DFT results

## CaO2 [C2/c, No. 15]
DFT-r2SCAN results
theoretical smallest valence-to-conduction band gap at the same k-point: 3.567 eV